When Te substituting for S (site 1 of 4) in Hg3Zn3S4Se2 (Pmm2) (1 in 8) is calculated with GW (G0W0 from r2SCAN), the calculated widest gap near the Fermi level is 0.854 eV and the calculated gap between filled and empty levels is 0.854 eV. We ran r2SCAN+D3(BJ) on Si5C3 (I-42m) and found that its calculated widest gap near the Fermi level is 0.407 eV and its calculated gap between filled and empty levels is 0.407 eV. We ran N12-SX on InGa3P2Sb2 (P-4m2, no. 115) and found that its calculated widest gap near the Fermi level is 0.881 eV and its calculated gap between filled and empty levels is 0.881 eV. We ran hybrid DFT (HSE06) on iodine replacing selenium (ISe) in CdGa4Sb4Se (Cm, no. 8) (1 in 4) and found that its calculated widest gap near the Fermi level is 0.519 eV and its calculated gap between filled and empty levels is 0.000 eV. When a neutral aluminum vacancy (VAl) (site 1 of 2) in scandium indium aluminum nitride (ScInAl2N4) (Pmm2, no. 25) (32-atom cell) is calculated with mBJ, the calculated widest gap near the Fermi level is 1.986 eV and the calculated gap between filled and empty levels is 0.000 eV. We ran hybrid DFT (HSE06) on sodium replacing tin (NaSn) in kesterite Cu2ZnSnSe4 (1 in 4) and found that its calculated widest gap near the Fermi level is 0.502 eV and its calculated gap between filled and empty levels is 0.000 eV. In the lab, undoped Cu2ZnSnSe4 (kesterite, I-4) shows a band gap of 1.05 eV (300 K, direct). When Ge substituting for Si (site 5 of 5) in SnSi7C8 (Pmm2) (7.14% Ge) is calculated with r2SCAN+SOC, the calculated widest gap near the Fermi level is 1.377 eV and the calculated gap between filled and empty levels is 1.377 eV. We ran DFT-PBEsol on a neutral Sb-on-P antisite in Al3P2Sb (Imm2) (54-atom cell) and found that its calculated widest gap near the Fermi level is 0.625 eV and its calculated gap between filled and empty levels is 0.625 eV.